C4H5AgN4S2 (space group P-1, no. 2), hole transport / HSE06 + spin-orbit coupling / Seebeck coefficient at 900 K and a carrier concentration of 1e+18 cm⁻³: 733 uV/K / Seebeck coefficient at 900 K and a carrier concentration of 1e+19 cm⁻³: 534 uV/K / Seebeck coefficient at 900 K and a carrier concentration of 1e+20 cm⁻³: 335 uV/K / Seebeck coefficient at 900 K and a carrier concentration of 1e+21 cm⁻³: 127 uV/K
lithium peroxide (space group P-62m, no. 189) / r²SCAN / r.m.s. amplitude of thermal vibration of Li along the c-axis at T = 298 K: 0.111 angstrom / square root of the mean-square displacement (MSD) of Li along an axis normal to c at 298 K: 0.105 angstrom / r.m.s. amplitude of thermal vibration of O along the c-axis at T = 298 K: 0.092 angstrom / square root of the mean-square displacement (MSD) of O along an axis normal to c at 298 K: 0.090 angstrom
IrSbS (space group Pca2_1, no. 29), absolute temperature 300 K / r²SCAN / lattice thermal conductivity (κ_l) along [100]: 22 W/(m K) / b-axis lattice thermal conductivity: 19 W/(m K) / lattice thermal conductivity along the c axis: 22 W/(m K)
strontium niobium oxynitride (space group Ima2, no. 46), electrons in the conduction band / r²SCAN + spin-orbit coupling / largest ratio of power factor to scattering time at room temperature: 7.2 ×10¹⁰ W/(m K² s) / largest ratio of power factor to scattering time at 600 K: 26 ×10¹⁰ W/(m K² s) / largest ratio of power factor to scattering time at 900 K: 49 ×10¹⁰ W/(m K² s)
V3GeC (space group Cmcm, no. 63) / r²SCAN / max. phonon frequency: 724 1/cm / arithmetic mean of the phonon frequencies: 317 1/cm / Debye temperature Θ_D based on the mean phonon frequency ⟨ω⟩: 608 K / largest phonon DOS gap: 226 1/cm / ZPE: 58.9 meV atom⁻¹ / c_v at 298 K: 0.425 J/(g K)
SnCs2Ge3O9 (space group P6_3/m, no. 176) / r²SCAN (remark: without LO-TO splitting) / highest phonon wavenumber at q = 0 (without LO–TO splitting): 939 1/cm
Rb2LiLaB2O6 (space group P2_1/c, no. 14) / r²SCAN / average second-order on-site IFC of Rb atoms: 41 N/m / average second-order on-site IFC of Li atoms: 99 N/m / average second-order on-site IFC of La atoms: 212 N/m / average second-order on-site IFC of B atoms: 620 N/m / average second-order on-site IFC of O atoms: 287 N/m
AgPdS2O8 (space group C2/m, no. 12) / r²SCAN and PBEsol+U / static dielectric constant κ: 15.3
strontium metavanadate (space group P-31m, no. 162), electrons in the conduction band / r²SCAN + spin-orbit coupling / Seebeck coefficient at room temperature and a carrier concentration of 1e+18 cm⁻³: -703 uV/K / Seebeck coefficient at room temperature and a carrier concentration of 1e+19 cm⁻³: -504 uV/K / Seebeck coefficient at room temperature and a carrier concentration of 1e+20 cm⁻³: -306 uV/K / Seebeck coefficient at room temperature and a carrier concentration of 1e+21 cm⁻³: -112 uV/K
Sn2GeF6 (space group P-1, no. 2) / r²SCAN / wavenumber ν̃ of the most intense IR line: 360 1/cm / highest infrared intensity among the vibrational modes: 619 km/mol / total integrated IR intensity: 3565 km/mol / highest polar LO phonon frequency: 555 1/cm
CoNi7 intermetallic (space group Fm-3m, no. 225) / GGA-PBEsol / ω_p for majority-spin electrons: 5.2 eV / majority-spin electronic density of states N_↑(E_F): 0.16 per eV per atom / majority-spin electron–phonon coupling constant λ: 0.056 / transport e-ph coupling strength of majority-spin electrons: 0.057 / minority-spin plasma energy: 3.5 eV / density of states at the Fermi energy in the minority spin channel: 1.41 per eV per atom
BiAgOF2 (space group Cmcm, no. 63) / r²SCAN / electronic dielectric constant: 4.21 / ε_ion: 19.1 / optical index n: 2.05 / optical birefringence: 0.183 / optical reflectivity at photon energies below E_g: 0.119 / high-frequency polarizability α_∞: 9.52 Å³ per formula unit
orthorhombic palladium diselenide / r²SCAN+rVV10 / pressure coefficient of the highest-frequency mode: 1.1 cm-1/GPa / −∂ln ν/∂ln V for the topmost phonon mode: 0.12 / minimum mode Grüneisen parameter for frequencies at or above 50 cm-1: -1.8 / bulk modulus (K): 29 GPa
WNiCaSrO6 (space group Pc, no. 7) / r²SCAN+U and HSE06 (remark: signs depend on the cell's orientation) / piezoelectric constant d31: 0.7 pC/N / piezoelectric constant d32: -1.2 pC/N / piezoelectric constant d33: 0.3 pC/N / piezoelectric constant d35: -1.1 pC/N
Ge5Se4S (space group C2/m) / HSE06 + spin-orbit coupling / Seebeck coefficient α at room temperature without doping: 152 uV/K / Seebeck coefficient α at 600 K without doping: 87 uV/K / Seebeck coefficient α at 900 K without doping: 63 uV/K
TaNb2Sn (space group P42/mmc) / r²SCAN / relative increase in electrical resistivity with temperature at room temperature: 0.35 % per K / electrical resistivity at 77 K: 24 μΩ-cm / resistivity of a 8 nm nanowire along the most favorable of the three axes at room temperature: 130 μΩ-cm / electronic mean free path λ at room temperature weighted by contribution to the current: 1.1 nm / Drude scattering time τ at room temperature: 2.9 fs / electronic heat conductivity λ_e at room temperature by the Wiedemann–Franz–Lorenz law: 5.7 W/(m K)
silver scandium chromium oxide (AgScCr2O8) (space group I-4m2, no. 119) / r²SCAN / longitudinal e_max: 0.10 C/m² / piezoelectric coefficient d_33 maximized over crystal orientation: 4.3 pC/N / highest shear-mode piezoelectric charge coefficient: 14.7 pC/N / absolute value of the hydrostatic piezoelectric modulus d_h: 0.0 pC/N / maximum longitudinal g coefficient: 25.7 mV m/N / highest electromechanical coupling constant K² (thickness mode): 0.0 %
Ba2SrRhO6 (space group C2/m) / r²SCAN / max. phonon frequency: 713 1/cm / arithmetic mean of the phonon frequencies: 274 1/cm / Debye temperature Θ_D based on the mean phonon frequency ⟨ω⟩: 526 K / largest phonon DOS gap: 66 1/cm / ZPE: 50.9 meV atom⁻¹ / c_v at 298 K: 0.371 J/(g K)
V2O3F (space group Imma, no. 74) / r²SCAN+U / magnetic polarization J: 0.55 T
potassium hexafluorozirconate (space group Cmcm, no. 63) / r²SCAN (remark: has imaginary modes) / electronic dielectric constant: 2.25 / optical index n: 1.50 / optical birefringence: 0.022 / optical reflectivity at photon energies below E_g: 0.040 / high-frequency polarizability α_∞: 9.09 Å³ per formula unit / highest polar LO phonon frequency: 564 1/cm [observed: K2ZrF6 (monoclinic, C2/c): refractive index = 1.465]
scandium nickel silicide (Sc2Ni3Si) (space group P6_3/mmc, no. 194) / r²SCAN / intrinsic resistivity at 300 K: 25.0 μΩ-cm
potassium mercury arsenide (KHgAs) (space group P6_3/mmc, no. 194), electrons in the conduction band / HSE06 + spin-orbit coupling / Seebeck coefficient at 600 K and a carrier concentration of 1e+18 cm⁻³: -123 uV/K / Seebeck coefficient at 600 K and a carrier concentration of 1e+19 cm⁻³: -168 uV/K / Seebeck coefficient at 600 K and a carrier concentration of 1e+20 cm⁻³: -82 uV/K
half-Heusler RuVSb, hole transport / HSE06 + spin-orbit coupling / largest ratio of power factor to scattering time at room temperature: 26 ×10¹⁰ W/(m K² s) / largest ratio of power factor to scattering time at 600 K: 73 ×10¹⁰ W/(m K² s) / largest ratio of power factor to scattering time at 900 K: 120 ×10¹⁰ W/(m K² s)
PuSi2 (space group P6/mmm) / GGA-PBEsol / intrinsic resistivity at 300 K: 49.0 μΩ-cm
calcium vanadium oxide (Ca5VO6) (space group C2/m, no. 12) / r²SCAN+U and HSE06 / wavenumber ν̃ of the most intense IR line: 290 1/cm / highest infrared intensity among the vibrational modes: 1561 km/mol / total integrated IR intensity: 7862 km/mol / highest polar LO phonon frequency: 583 1/cm
FeCaO2Cl (space group C2/m, no. 12), absolute temperature 300 K / r²SCAN+U / lattice thermal conductivity (κ_l) along [100]: 5.5 W/(m K) / b-axis lattice thermal conductivity: 7.0 W/(m K) / lattice thermal conductivity along the c axis: 2.6 W/(m K)
Ba2(H2PO3)2(C2O4) (space group C2/c) / HSE / electronic dielectric constant: 2.64 / optical index n: 1.63 / optical birefringence: 0.095 / optical reflectivity at photon energies below E_g: 0.057 / high-frequency polarizability α_∞: 20.6 Å³ per formula unit
O2BiF6 (space group P-1, no. 2) / r²SCAN+rVV10 and HSE06 / wavenumber ν̃ of the most intense IR line: 515 1/cm / highest infrared intensity among the vibrational modes: 324 km/mol / total integrated IR intensity: 1749 km/mol / highest polar LO phonon frequency: 1822 1/cm
Sn3Cs2Sb2S10 (space group P2_1/c, no. 14) / r²SCAN+rVV10 / square root of the a-axis mean-square displacement of Cs at 298 K: 0.167 angstrom / rms displacement u_rms of Cs along [010] at T = 298 K: 0.176 angstrom / r.m.s. amplitude of thermal vibration of Cs along the c-axis at T = 298 K: 0.151 angstrom / square root of the a-axis mean-square displacement of Sn at 298 K: 0.134 angstrom / rms displacement u_rms of Sn along [010] at T = 298 K: 0.130 angstrom / r.m.s. amplitude of thermal vibration of Sn along the c-axis at T = 298 K: 0.127 angstrom
YSbF8 (space group P2_1/m, no. 11), hole transport / r²SCAN + spin-orbit coupling (remark: The holes are so heavy that they may hop rather than move in bands, which the calculation assumes) / Seebeck coefficient at 600 K and a carrier concentration of 1e+18 cm⁻³: 823 uV/K / Seebeck coefficient at 600 K and a carrier concentration of 1e+19 cm⁻³: 624 uV/K / Seebeck coefficient at 600 K and a carrier concentration of 1e+20 cm⁻³: 426 uV/K / Seebeck coefficient at 600 K and a carrier concentration of 1e+21 cm⁻³: 224 uV/K
Ga3AsTeSe2 (space group Cm) / r²SCAN+rVV10 and r²SCAN / elastic stiffness constant C46: 5.3 GPa
In2AlAs3 (space group I-4m2) / r²SCAN+rVV10 and r²SCAN (remark: signs depend on the cell's orientation) / piezoelectric constant e15: -0.05 C/m² / piezoelectric constant e31: -0.04 C/m²